Computed values

Formula	Space group	Case	Method	Result
Ge2SbScTe5	P3m1	+3% biaxial strain in the (0001) plane	rev-vdW-DF2	E_strain 12.31 meV atom⁻¹; average in-plane normal stress (+ tensile, − compressive) 2.193 GPa
CoNiPt2	Cmmm	+2% biaxial strain in the (010) plane, other dimensions held	DFT-PBE	magnetic moment per atom 0.9 μ_B/atom
Sc2GaAlN4	P3m1	-3% biaxial strain in the (0001) plane	DFT (LDA)	calculated direct gap Eg,dir 2.901 eV
titanium orthosilicate	R-3m	-	SevenNet-0+D3(BJ) (machine-learned potential)	formation energy -2.8 eV/atom